When an O atom (of a hydroxyl; neighbours Ga at 1.90 Å (which has 4 O), In at 2.27 Å (6 O), In at 2.60 Å (6 O); H at 0.973 Å; 0.97 Å from the defect) at interstitial H (charge -1; as a hydroxyl; nearest metals Ga at 2.5 Å, In at 2.7 Å, In at 3.0 Å, Ga at 3.1 Å and Zn at 3.1 Å) in amorphous phase of In-Ga-Zn-O with 1:2:1 cation stoichiometry is calculated with LAK ΔSCF on r²SCAN geometries (remark: a learned potential made the glass; it may ionize in a larger cell; metals trap two of the electrons, and in HSE06 such forms are almost never as stable as charge +1; without the cell's charged background, about 0.2 eV higher per unit of positive charge), the core-level O 1s binding-energy shift (relative to its element's mean in the defect-free film) is 1.99 eV.

When an O atom (neighbours In at 2.06 Å (which has 6 O), In at 2.11 Å (6 O), In at 2.20 Å (6 O), In at 2.27 Å (5 O)) in amorphous In-Ga-O with In:Ga = 3:1 (defect-free, quenched sample 5) is calculated with HSE06 ΔSCF on r²SCAN geometries (remark: not checked against measurements; a learned potential made the glass), the core-level O 1s binding-energy shift (relative to its element's mean in the defect-free film) is 0.23 eV.